Crystal & Space group & Case & Method & (S²σ/τ)_max at room temperature [×10¹⁰ W/(m K² s)] & (S²σ/τ)_max at T = 600 K [×10¹⁰ W/(m K² s)] & (S²σ/τ)_max at T = 900 K [×10¹⁰ W/(m K² s)] \\
\hline
PbF2 & Fm-3m & electrons & HSE06+SOC & 15 & 39 & 65 \\
Ag$_{2}$CdSiTeS$_{3}$ & #8 & n-type carriers & r²SCAN+SOC & 1.7 & 4.8 & 9.7 \\